DFT results

compound	symmetry	theory	computed E_gap [eV]
Zn₂CdMgO₄	Pm, monoclinic	GW (G0W0@PBEsol)	1.56